Compound	Space group	Case	Method	Remark	Formation energy [eV]
Sc₃C	R3̄m, rhombohedral	neutral V_Sc (3-fold site), 36-atom supercell, Sc-rich conditions	DFT (PBEsol)	-	4.21
La₂Ag₄ZnGa₃	P4̄m2, tetragonal	neutral V_La, 30-atom supercell, elemental reference states	DFT (PBEsol)	-	3.80
Hg₃Zn₃Se₄Te₂	Cm, monoclinic	neutral Znᵢ, 36-atom supercell, elemental reference states	DFT (PBEsol)	-	0.49
Cd2HgS3	P63mc	neutral H interstitial, 36-atom cell, from the pure elements	mBEEF	doubtful: it includes the strain energy of another functional's geometry	1.41
Zr₂S	P6₃/mmc, hexagonal	neutral Krᵢ, 24-atom supercell, S-rich conditions	HSE06 hybrid DFT	doubtful: it includes the strain energy of another functional's geometry	7.86
RbO₄Br	Pnma, orthorhombic	neutral Hᵢ, 48-atom supercell, elemental reference states	MS0	doubtful: it includes the strain energy of another functional's geometry	-0.68
MgZn2S2Se	P3m1	neutral Zn vacancy (site 2 of 4), 48-atom cell, from the pure elements	DFT-LDA	doubtful: it includes the strain energy of another functional's geometry	3.96
aluminum niobate	C2/c, monoclinic	neutral Nb_Al, 24-atom supercell, elemental reference states	MS1	doubtful: it includes the strain energy of another functional's geometry	2.96
Au₁₂Ag₃Ga	P4/mmm, tetragonal	neutral Au_Ag (site 1 of 2), 32-atom supercell, elemental reference states	r2SCAN+D3(BJ)+SOC	doubtful: it includes the strain energy of another functional's geometry	0.23
CdHg2SeTe2	I-4m2	neutral Te vacancy, 30-atom cell, from the pure elements	HSE06 hybrid DFT	doubtful: it includes the strain energy of another functional's geometry	1.94
Rb₂NaScBr₆	I4/m, tetragonal	neutral Hᵢ, 30-atom supercell, elemental reference states	DFT (PBEsol)	-	2.25
ordered BaZr₀.₅Ti₀.₅O₃	Fm3̄m, cubic	neutral Tiᵢ, 40-atom supercell, elemental reference states	PET-OMat-S (machine-learned potential)	-	4.81